DFT results

Ru2TiGa (P4/mmm) | r2SCAN meta-GGA | ε′(633 nm): 22 | imaginary part of the relative permittivity at 633 nm: 20
BaFeRuAs2 (I-4m2) | r2SCAN meta-GGA | single-crystal elastic constant C11: 128 GPa | single-crystal elastic constant C12: 34.9 GPa | single-crystal elastic constant C13: 61.8 GPa | single-crystal elastic constant C33: 97.7 GPa | single-crystal elastic constant C44: 37.0 GPa | single-crystal elastic constant C66: 38.1 GPa
SnGaRhNiLa (P4/nmm, no. 129) | r2SCAN meta-GGA | Im ε_inter at ħω = 3 eV: 8.9 | Im ε_inter at ħω = 5 eV: 6.6
La2NiSb (Pnma) | r2SCAN+rVV10 | volume per atom: 27.6 Å3/atom
Cu2Sb (C2/m), 121Sb Mössbauer spectrum | r2SCAN+rVV10 | antimony isomer shift referenced to InSb: -1.35 mm/s | Sb quadrupole interaction eQV_zz: 2.47 mm/s | antimony electric field gradient (V_zz): -5.63 ×10²¹ V/m² | EFG asymmetry (Sb): 0.77
Y3Ag3Bi4 (I-43d) | r2SCAN+rVV10 | absolute value of the nuclear quadrupole coupling constant of bismuth: 329 MHz | highest zero-field quadrupole resonance frequency of the Bi nuclei: 54.8 MHz
PdLaGe (I4₁md, no. 109) | r2SCAN meta-GGA | NN Pd–Ge separation: 2.49 Å | NN La–Ge separation: 3.27 Å
Sc2Nb2C3 (C2/m) | r2SCAN meta-GGA | number of 3d electrons per scandium atom in filled states: 1.8 | occupied Sc 3d band centre relative to E_F: -2.30 eV | number of 4d electrons per niobium atom in filled states: 3.9 | number of 2p electrons per carbon atom in filled states: 3.3 | occupied C 2p band centre relative to E_F: -3.35 eV
WPd12 (Im-3) | r2SCAN meta-GGA | Im ε_inter at ħω = 3 eV: 18 | Im ε_inter at ħω = 5 eV: 6.0
Ni₂VO₇P (Cm, no. 8) | r2SCAN+U | electron DOS mass m_de: 8.3 m₀ | effective conduction band density of states (300 K): 6e+20 cm^-3 | splitting between the lowest CB and the next like-spin CB: 0.02 eV | hole mass: 2.9 m₀ | hole density-of-states effective mass: 4.4 m₀ | N_v at room temperature: 2.3e+20 cm^-3
Ti₄ZnN₂S (P6̄m2, no. 187) | r2SCAN meta-GGA | elastic shear modulus: 111 GPa | E: 271 GPa | Poisson's ratio: 0.23 | density ρ: 5.24 g/cm3 | bulk modulus: 165 GPa | universal elastic anisotropy (A_U): 0.02
Tl2HfCl4F2 (C2/m) | r2SCAN+rVV10 | energy separation between the two highest valence bands: 0.09 eV
TiInPdTe₃ (P2₁/m, no. 11) | r2SCAN+rVV10 | bare intraband plasma frequency ħω_p: 2.05 eV | unscreened plasma energy (minimum over polarisation directions): 1.00 eV | lowest plasmon frequency: 15.67 eV | solar-weighted absorptance of an optically thick sample: 52 % | fraction of daylight transmitted by a 10-nm-thick film: 25 % | hyperbolic bandwidth: 0.20 eV
Er10Mn13C18 (I-43m) | r2SCAN meta-GGA | Er 5d contribution to N(E_F) in states per eV per Er atom: 0.10 | Mn 3d contribution to N(E_F) in states per eV per Mn atom: 0.26 | C 2p contribution to N(E_F) in states per eV per C atom: 0.055
ZrScAsP (P4/mmm, no. 123) | r2SCAN meta-GGA | Im ε_inter at ħω = 3 eV: 12 | Im ε_inter at ħω = 5 eV: 9.8
RbIn2NpI6 (R3) | r2SCAN+U | average QTAIM charge of Rb: 0.85 e | average QTAIM charge of In: 0.66 e | average QTAIM charge of Np: 1.85 e | average QTAIM charge of I: -0.67 e